Computed values

When a surface Rh atom (bonded to 9 Rh, and to Cl of the adsorbate; level with the adsorbate-free surface's top heavy atom; one of 8 alike) beside reacted PCl3 (split into P (on Rh) and 3 × Cl (on Rh)) on clean (111) surface of rhodium (surface coverage 1.01 nm⁻²) is calculated with r2SCAN on r2SCAN+rVV10 geometries (remark: other products may be lower), the Q_Bader of Rh (ground state) is 0.08 e, the net Bader charge of the core-ionized rhodium atom, core-hole charge included is -0.05 e and the highest minus lowest initial-state Rh 3d5/2 core-level shift (CLS) among like atoms is 0.15 eV.